Li3CuO3 (P42/mnm): calculated and measured properties

Lattice constant a: experiment: 8.71 Å (Li3AuO3 type, powder, X-ray diffraction) | calculated: DFT (PBE) 8.771 Å
Density: experiment: 3.17 g/cm³ (Li3AuO3 type, powder) | calculated: r2SCANh 3.32 g/cm³; r2SCAN+U 3.29 g/cm³; r2SCAN meta-GGA 3.29 g/cm³; DFT (PBE) 3.165 g/cm³; r2SCAN+rVV10 3.33 g/cm³
Lattice constant c: experiment: 3.58 Å (Li3AuO3 type, powder, X-ray diffraction) | calculated: DFT (PBE) 3.611 Å